AsPO4 (space group P21/m) / r²SCAN+rVV10 / effective mass of electrons at an angle of 9° to [101]: 0.96 m_0 / effective mass of electrons at an angle of 15° to [10−1]: 2.6 m_0 / electron effective mass me* along the b direction: 3.6 m_0
scandium(III) selenide (space group Fddd) / r²SCAN / electron effective mass me* along the b direction: 0.43 m_0 / electron effective mass me* along the a direction: 0.48 m_0 / me* along c: 0.55 m_0
TlAcB2O6 (space group C2/c) / r²SCAN / electron effective mass me* along the b direction: 0.36 m_0 / electron effective mass at 5° from the normal to the bc plane: 0.40 m_0 / electron effective mass at 5° from the c axis: 0.88 m_0
Eu2BN2I (space group R-3m) / r²SCAN / me* (∥ ab): 0.53 m_0 / me* along c: 0.89 m_0
Mo2PaO8 (space group Cm) / r²SCAN / electron effective mass me* along the b direction: 1.3 m_0 / effective mass of electrons at an angle of 4° to [101]: 9.3 m_0 / effective mass of electrons at an angle of 22° to [10−1]: 20 m_0
C4H9Br3FMnN (space group P21) / r²SCAN+rVV10 / electron effective mass me* along the a direction: 6.1 m_0 / electron effective mass me* along the b direction: 45 m_0
Cs2NbSCl5 (space group I4mm) / r²SCAN+rVV10 / me* (∥ ab): 1.7 m_0 / me* along c: 17 m_0
ScFrO2 (space group Pna21) / r²SCAN / electron effective mass me* along the a direction: 0.32 m_0 / electron effective mass me* along the b direction: 0.35 m_0 / me* along c: 0.35 m_0
NpGaIn2Br6 (space group R3) / r²SCAN+rVV10 / me* (∥ ab): 46 m_0
GaN2H6Cl3 (space group C2/m) / r²SCAN+rVV10 / electron effective mass at 7° from the normal to the bc plane: 0.41 m_0 / electron effective mass me* along the b direction: 0.46 m_0 / electron effective mass at 7° from the c axis: 0.55 m_0
AgTlRbF6 (space group C2) / r²SCAN / effective mass of electrons at an angle of 9° to [101]: 28 m_0 / electron effective mass me* along the b direction: 33 m_0
WMn3O6 (space group R3) / r²SCAN+U / me* (∥ ab): 1.4 m_0 / me* along c: 3.9 m_0
CaPO3F·2H2O (space group P-1) / r²SCAN+rVV10 / effective mass of electrons at an angle of 20° to [1−11]: 0.51 m_0 / effective mass of electrons at an angle of 20° to [111]: 0.54 m_0 / effective mass of electrons at an angle of 17° to [10−1]: 0.56 m_0
GaCa3Sb3 (space group Cmce) / r²SCAN+rVV10 / electron effective mass me* along the b direction: 0.33 m_0 / me* along c: 0.35 m_0 / electron effective mass me* along the a direction: 0.67 m_0
C14H11N3O4 (space group P21) / r²SCAN+rVV10 / electron effective mass me* along the a direction: 3.2 m_0 / electron effective mass me* along the b direction: 4.8 m_0
HgNa2S2 (space group Pbca) / r²SCAN / me* along c: 0.47 m_0 / electron effective mass me* along the a direction: 0.77 m_0 / electron effective mass me* along the b direction: 1.3 m_0